Calculated properties

crystal; case; method; remark; result
TiN(111) having a complete layer of O at the next N positions with H on one O in three, as against amorphous HfO2 with 6.7 OH/nm²; "initial uptake of tetrakis(dimethylamido)hafnium after the inhibitor (dimethylamino)trimethylsilane (100 Pa; a layer with a one-molecule gap in each cell wherever it stays), under 10 Pa of precursor"; transition-state theory on rev-vdW-DF2//r²SCAN+rVV10 (no better than guessing on published processes); "this method missed its lab check on sticking probabilities; first steps on ideal surfaces, not a film's selectivity; one patch of a glass that a learned potential made; this approach missed its lab check on selectivity; uptake on HfO2 is rough; uptake on oxidised TiN is rough"; "log10 of the uptake rate on oxidised TiN over that on HfO2 (150 °C) 3.1; log10 of the uptake rate on oxidised TiN over that on HfO2 (250 °C) 4.3"
step BH3* + Cl* → BH2* + HCl* on Rh(111) with a preadsorbed Cl coverage of 6.0 nm⁻²; simulation cell of 1.01 nm² in the surface plane; harmonic transition-state theory on optB88-vdW//rev-vdW-DF2; "the same calculation in rev-vdW-DF2 missed its lab check on clean surfaces' barriers; the barrier may be too high, as the path starts above the reactants' lowest state; the layer rearranges into a higher form than its reference, and a lower one may exist; only an estimate, as no saddle converged"; "log10 of the forward rate constant in s⁻¹ (200 °C, per site at unit coverages) 1.2; log10 of the forward rate constant in s⁻¹ (300 °C, per site at unit coverages) 3.3; log10 of the forward rate constant in s⁻¹ (400 °C, per site at unit coverages) 4.8; log10 of the backward rate constant in s⁻¹ (300 °C, per site at unit coverages) 5.3"
Σ41 (443)[1-10] symmetric tilt grain boundary in CsCl-type IrAl; -; LAK + Landauer transport; "the same calculation in r2SCAN missed its lab check on pure metals' clean boundaries; may depend on the cell's size; may not be converged"; "specific resistance 10.3 fΩ m²; mean electron reflection probability 74.5 %; Landauer conductance per area 0.07201 ×10¹⁵ S/m²"
gaseous NiCl2(AsH3); name: (arsine)dichloronickel; binary-encounter-Bethe (BEB) theory on Hartree-Fock orbitals with an ωB97M-V threshold; "not checked against measurements; its ionization threshold is unsure; Hartree-Fock's electronic state may differ from DFT's"; "peak total electron-impact ionization cross section 13.6 Å²; electron energy at the peak of the ionization cross section 71 eV"
CHCHCCH2O* → CHCHCCHO* + H* on Ru(10-15); -; RPBE//rev-vdW-DF2; -; activation barrier from the adsorbed reactant 0.52 eV
gas-phase dissociative ionization e⁻ + Cu(acac)(N2) → Cu(N2) + acac⁺ (rearranged) + 2 e⁻; acac: acetylacetonato; B2GP-PLYP-D3(BJ)//ωB97X-D3(BJ); "not checked against measurements; a ligand is only loosely held, with no true bond"; thermochemical threshold energy at 0 K 12.67 eV
NbF2⁺ + Cl + 2e⁻ channel in electron ionization of gaseous NbF2Cl; -; CCSD(T)//ωB97X-D3(BJ); not checked against measurements; thermochemical threshold energy at 0 K 12.50 eV
baddeleyite (ZrO2); V_O-Cl_O, lowest-energy configuration for each charge state; DFT-HSE06; not checked against measurements; "change in formation energy at a hydrostatic volume change of -1.5% (charge +3, Fermi level at the valence band top) 162 meV; change in formation energy at a hydrostatic volume change of +1.5% (charge +3, Fermi level at the valence band top) -197 meV; change in formation energy at -2% biaxial strain in the (001) plane (charge +3, Fermi level at the valence band top) 30 meV; change in formation energy at +2% biaxial strain in the (001) plane (charge +3, Fermi level at the valence band top) -299 meV; change in formation energy at -1% strain under uniaxial stress along [100] (charge +3, Fermi level at the valence band top) 16 meV; change in formation energy at +1% strain under uniaxial stress along [100] (charge +3, Fermi level at the valence band top) -19 meV"
beta-Si3N4; point defect Fe_Si; DD-RSH-CAM; this method missed its lab check; lowest stable charge -2 e
NCO⁻ + SnH3 fragmentation channel in DEA to gaseous SnH3(NCO); -; CCSD(T)//ωB97X-D3(BJ); not checked against measurements; thermochemical threshold energy at 0 K 0.36 eV
α-cristobalite SiO2(101) at a single-silanol coverage of 4.9 groups/nm²; etch step (*O)3Si(NH2) + H2O(g) → (*O)2Si(NH2)(OH) + *OH (H2O breaking the Si-O back bond), periodic slab with a lateral area of 1.63 nm²; HSE06-D3(BJ)//r²SCAN+rVV10 with a ωB97M-V cluster correction; not checked against measurements; "adsorption energy before reaction (negative if bound) -0.52 eV; reaction energy (from the separated reactants to the product) 0.55 eV"
first intermediate in the aqueous oxidation of the Si-Si bond of SiH2(OH)-SiH(SiH3)2 (a cluster model of silicon) by peracetic acid; "3 further explicit waters, etchant at 1 mol/L, multistep oxidation; at this point: adduct"; ωB97M-V/SMD//B3LYP-D4; -; "Si-Si Wiberg bond order (bond to the leaving group) 0.86; intrinsic atomic orbital charge on the central Si 0.96 e; intrinsic atomic orbital charge on the leaving Si -0.06 e"
pristine W(110) compared to a-SiO2 with a surface OH density of 4.1 per nm²; "initial uptake of methoxo(methyl)bis(methylcyclopentadienyl)hafnium after the inhibitor bis(dimethylamino)dimethylsilane (100 Pa; a full layer wherever it stays), under 10 Pa of precursor"; transition-state theory on r²SCAN+rVV10 (no better than guessing on published processes); "this method missed its lab check on sticking probabilities; first steps on ideal surfaces, not a film's selectivity; one patch of a glass that a learned potential made; the reference surface relaxed to a lower form; the slab has a lower form; this approach missed its lab check on selectivity; uptake on SiO2 may be too high; uptake on W(110) may be too high"; "log10 of the uptake rate on W(110) over that on SiO2 (150 °C) 1.8; log10 of the uptake rate on W(110) over that on SiO2 (250 °C) 1.0; log10 of the uptake rate on W(110) over that on SiO2 (350 °C) 0.5"
aqueous [Pb(C3H4N2)(OH)(H2O)2]⁺; "distorted seesaw, singlet, ligand bound by 1 ring N, protonated at ring N; ligand, in any protonation state: pyrazole"; ωB97M-V/SMD//B3LYP-D4 with no outer waters; -; "HOMO energy -9.745 eV; LUMO energy (may be a diffuse state) 0.679 eV; continuum solvation energy -295.4 kJ/mol; dipole moment (about the center of mass) 5.61 D"
Mo(110) (clean surface); "reaction [C6H5N]H* + AlEt3 → [C6H5N]AlEt2* + C2H6 (AlEt3 = triethylaluminium) at a full inhibitor layer of aniline (bound by aniline → C6H6N* + ½ H2; 2.6 per nm²), lateral cell area: 1.54 nm²"; optB88-vdW//r²SCAN+rVV10; not checked against measurements; "transition-state energy (relative to the separated reactants) 0.05 eV; activation barrier (from the adsorbed state) 1.20 eV; reaction energy (from the separated reactants to the adsorbed products) -1.53 eV; reaction energy (from the separated reactants to the separated products) -1.19 eV"
In-Ga-Zn oxide (amorphous, 2:3:1 metal atomic ratio); "Ga atom (neighbours O at 1.79, 1.87 and 1.87 Å; H at 1.60 Å; nearest metal In at 3.04 Å; 1.6 Å from the defect) at an O vacancy holding one H (charge +1; as H on metal; the missing O was bonded to 2 In and 1 Ga; nearest metals Ga at 1.7 Å, In at 2.1 Å, In at 3.3 Å, In at 3.5 Å and Ga at 3.6 Å)"; HSE06 on r²SCAN geometries; "such values missed their lab check; a learned potential made the glass"; "quadrupole coupling C_Q of ⁷¹Ga -22.3 MHz; field-gradient asymmetry η 0.71"